Cd3Zn2STe4 (Cm), biaxially strained by -3.6% in the (010) plane | r²SCAN | lowest Γ-point phonon frequency excluding acoustic modes (imaginary reported as negative): 30.04 1/cm
hexabromodisilane (R-3), under 1 GPa pressure | r2SCAN+D3(BJ) (remark: without LO-TO splitting) | ω_max(Γ): 565 1/cm
Z-phase NbCrN | r²SCAN | calculated band-gap energy: 0.0 eV
Na2CuAsTe4 (I-42m) | WC | N(E) within ~0.2 eV of EF: 0.682 states/eV per atom